DFT results

monoclinic AlCdAgS3 [Cm] / r2SCAN / m_e*: 0.21 m₀
rhombohedral AlGa2InSb4 [R3m] / HISS+SOC / m_e*: 0.06 m₀
hexagonal ScFrSe2 [P6_3/mmc] / r²SCAN+D3(BJ) / m_e*: 0.56 m₀
BeZnSnSiAs4 [I-4] / r²SCAN-L / m_e*: 0.30 m₀
orthorhombic InYO3 [Pnma] / r2SCAN / m_e*: 0.39 m₀
rhombohedral Bi2ZnK4 [R-3m] / r2SCAN / m_e*: 0.21 m₀
trigonal Ca2SeH2 [P-3m1] / optB88-vdW / m_e*: 0.52 m₀
orthorhombic ZnBeTe2 [Pmn2_1] / HSE06 / m_e*: 0.38 m₀
Rb2Mg3GeP4 [C222] / EV93 / m_e*: 0.52 m₀
triclinic Pb2SrBaBr8 [P-1] / r²SCAN+rVV10+SOC (remark: doubtful) / m_e*: 0.72 m₀
cubic BiAgCs2Cl6 / PBEsol / m_e*: 0.37 m₀
rhombohedral B4PAs2Sb [R3m] / r2SCAN / m_e*: 0.30 m₀
trigonal HgCd3Mg2Te6 [P3m1] / LDA / m_e*: 0.06 m₀
cubic AlAuZr [F-43m] / r2SCAN / m_e*: 0.40 m₀
monoclinic Sn2SSe3 [C2] / LDA (remark: doubtful: it relaxed to a cell whose proportions differ from the given one's by over 8%) / m_e*: 0.16 m₀
Si2SeO3 [C2] / TM / m_e*: 0.41 m₀